PBEsol predicts that ordered Mg0.5Zn0.5S0.75Se0.25 (P3m1, #156) ((10-10) in-plane biaxial strain of +2.4%) has a mean atomic volume of 22.1 Å3/atom.